Simulation summary

When B2 AgCl is calculated with DFT-PBEsol, the total energy with respect to the NaCl-type structure is 120.3 meV atom⁻¹.
When alpha-GeTe (R3m) is calculated with DFT (LDA), the total energy with respect to the NaCl-type structure is -8.87 meV atom⁻¹.